Simulation summary

We ran r²SCAN on MgRh5 (space group P-62m) (+2% biaxial strain in the (0001) plane) and found that its softest optical mode frequency at q = 0 (negative if unstable) is 122.3 cm^-1.
We ran PBEsol on TaMo2Pt (space group P42/mmc) (remark: without LO-TO splitting) and found that its highest-frequency Γ mode without LO–TO splitting is 269 cm^-1.
When Mg5CdTe6 (space group Pm) is calculated with r²SCAN, the ω_max(Γ) of the simulation cell is 275.6 cm^-1 and the energy of mixing ΔE_mix (reference states: MgTe and CdTe, both in space group R3m) is 0.653 meV/atom.
We ran vdW-DF3-opt1 on Ca2AuGa (space group Fm-3m) and found that its softest optical mode frequency at q = 0 (negative if unstable) is 71.53 cm^-1.
We ran HSE06 on MgScTi (space group P3m1) and found that its volume is 21 Å3/atom.
When Ag2CdSiS4 (space group I-42m) is calculated with optPBE-vdW, the hole effective mass mh* harmonically averaged over directions is 0.973 m_e.
When Mg2LaAgF8 (space group I4/mmm) is calculated with RS-DDH, the calculated VBM–CBM gap is 7.2 eV.
When BaSrSi (space group F-43m) is calculated with PBEsol, the Hill shear modulus is 12.34 GPa, the Hill-averaged Young's modulus is 31.92 GPa, the elastic modulus C11 is 53.22 GPa, the elastic modulus C12 is 12.03 GPa, the elastic modulus C44 is 8.64 GPa and the νH is 0.293.
We ran r²SCAN on KY2F7 (space group Cmmm) (on the lattice of KSc2F7) and found that its mean distance to the closest neighbouring atom is 2.171 Å and its average distance from the Y site to its 7 nearest neighbors is 2.137 Å.
When CdHgZn3S5 (space group R3m) is calculated with r²SCAN, the softest optical mode frequency at q = 0 (negative if unstable) is 24.35 cm^-1.
When ScGa3Se4Te2 (space group C2) is calculated with BEEF-vdW, the calculated VBM–CBM gap is 0.0 eV.
We ran PET-OMat-S (machine-learned potential) on ScZr2ZnN (space group P4/mmm) and found that its compression modulus is 129 GPa.
When Cs2K3NaH4Cl2 (space group C2) is calculated with r2SCAN+D4, the volume is 30 Å3/atom.
We ran r2SCAN+rVV10 on TlF (space group P4/nmm) (at a pressure of 1.5 GPa) and found that its softest optical mode frequency at q = 0 (negative if unstable) is 42.31 cm^-1.
We ran PBEsol on Sr2In2O2Te3 (space group C2/m) (remark: without LO-TO splitting) and found that its highest-frequency Γ mode without LO–TO splitting is 498 cm^-1.
When stannite Cu2ZnSiTe4 ((100)-plane biaxial strain: +1.2%) is calculated with r²SCAN, the cell parameter along the c axis is 12.04 Å, the ρ_calc is 5.649 g/cm^3, the mean distance to the closest neighbouring atom is 2.580 Å, the shortest Te–X distance (X in the first shell) is 2.565 Å, the distance from tellurium to the furthest atom in its first coordination sphere is 2.681 Å and the (100) out-of-plane strain is -1.327 %. When unstrained Cu2ZnSiTe4 (stannite, I-42m) is measured, a = 5.972, c = 11.797 Å (300 K) and the density is 5.77 g/cm³ (300 K, X-ray).